A Sb dopant on a Se site (next to 4 Mg) in Mg1 Se2 Zn1 (space group P3m1) (substituted fraction x = 1/16) was studied in PBE, where its unit-cell parameter a equals 4.142 Å, its c-axis lattice parameter equals 13.82 Å, its mean distance between the dopant and its 4 nearest neighbours equals 2.763 Å and its relative change in volume per atom equals 1.680 %.
Al1 Ga3 N4 (space group Pm) was studied in PBE, where its unit-cell parameter a equals 5.195 Å, its unit-cell edge length b equals 3.196 Å and its c-axis lattice parameter equals 5.533 Å.